Calculated properties

HSE06 gives Fe8MnPdPt2 in Amm2 (shear strain of +6.75% between the [001] and [010] directions) (remark: not the ground state; doubtful: the cells may differ in a second way, such as a distortion that only some of them made, so their differences needn't come from the stated change) a near-Fermi-level density of states (DOS, window half-width ≈ 0.4 eV) of 0.373 states/eV per atom.
PBEsol predicts that Cu4NiS7Si2 in C2 (at a pressure of 6 GPa) has a near-Fermi-level density of states (DOS, window half-width ≈ 0.4 eV) of 0.441 states/eV per atom, a spin polarization near the Fermi level of -11.15 % and a maximum local spin moment of 0.488 μ_B.
revTPSS predicts that As2BIn in Cm has a near-Fermi-level density of states (DOS, window half-width ≈ 0.4 eV) of 0.111 states/eV per atom.
PBEsol predicts that Si2CGe in Cm (+0.75% biaxial strain in the (001) plane) has a near-Fermi-level density of states (DOS, window half-width ≈ 0.4 eV) of 0.144 states/eV per atom, a strain energy per atom of 1.025 meV/atom and a mean biaxial stress (tension positive) of 1.553 GPa.